{"formula": "am-SiO2 with a surface OH concentration of 4.1 per nm²", "case": "C atom (in C2H4O; bonded to H, O and C, and to O of the surface) of reacted MeCHO (inserted into a surface Si-O bond), surface concentration Γ = 0.69 nm⁻²", "xc": "r2SCAN on r2SCAN+rVV10 geometries", "remark": "one small patch, and a learned potential made the glass; the surface is metastable, as it has a lower form; other products may be lower", "Bader atomic charge q(C) in the electronic ground state [e]": 1.02, "final-state Bader charge of C, including the core-hole charge [e]": -0.06, "change in adsorbate Bader electron population from the ground state to the core-hole state (overestimates electron transfer)": 0.64}
{"formula": "O-precovered Ru(0001) (0.25 ML, hcp sites, 2×2)", "case": "C atom (bonded to 2 O and C) of intact adsorbed CF3COOH, surface concentration Γ = 0.99 nm⁻²", "xc": "r2SCAN on r2SCAN+rVV10 geometries", "Bader atomic charge q(C) in the electronic ground state [e]": 1.72, "final-state Bader charge of C, including the core-hole charge [e]": 0.47, "change in adsorbate Bader electron population from the ground state to the core-hole state (overestimates electron transfer)": 0.94}